First-principles data

- an intermediate of the gas-phase ligand exchange Hf(N(CH3)2)3Cp + AlH3 → HfH(N(CH3)2)3 + AlH2Cp, singlet, with both the old and the new bonds: ωB97X-D3(BJ) entropy at 298 K and 1 bar relative to the separated reactants -155.5 J/(mol K), Hf-Al distance (additional bond between the two reactants) 3.49 Å, Hf-Al Mayer bond order (additional bond between the two reactants) 0.20, total Hirshfeld charge on the first reactant's atoms 0.18 e